First-principles data

copper in Fm$\bar{3}$m, cubic, La impurity
functional: PBEsol on r2SCAN geometries
remark: the same calculation in r2SCAN missed its lab check on differences between solutes
equilibrium activation energy of diffusion by vacancies, from its most stable site: 1.22 eV

elemental silver in Fm$\bar{3}$m, cubic, Hf impurity
functional: DFT-r2SCAN
remark: this method missed its lab check on differences between solutes
equilibrium activation energy of diffusion by vacancies, from its most stable site: 1.75 eV

zirconium in P6$_{3}$/mmc, hexagonal, Ca impurity
functional: optB86b-vdW on r2SCAN geometries
remark: the same calculation in r2SCAN missed its lab check on differences between solutes
equilibrium activation energy of diffusion by vacancies, from its most stable site: 2.63 eV

Ta in Im-3m, dissolved Ca
functional: RPBE on r2SCAN geometries
remark: the same calculation in r2SCAN missed its lab check on differences between solutes; may not be converged with the cell's size; this route is in doubt
equilibrium activation energy of diffusion by vacancies, from its most stable site: 2.87 eV

osmium in P6$_{3}$/mmc, hexagonal, Ta impurity
functional: optB86b-vdW on r2SCAN geometries
remark: the same calculation in r2SCAN missed its lab check on differences between solutes
equilibrium activation energy of diffusion by vacancies, from its most stable site: 6.25 eV

titanium in P6$_{3}$/mmc, hexagonal, Sc impurity
functional: optB86b-vdW on r2SCAN geometries
remark: the same calculation in r2SCAN missed its lab check on differences between solutes; this route is in doubt
equilibrium activation energy of diffusion by vacancies, from its most stable site: 2.60 eV

hafnium in P6$_{3}$/mmc, hexagonal, Ge impurity
functional: DFT-r2SCAN
remark: this method missed its lab check on differences between solutes
equilibrium activation energy of diffusion by vacancies, from its most stable site: 3.19 eV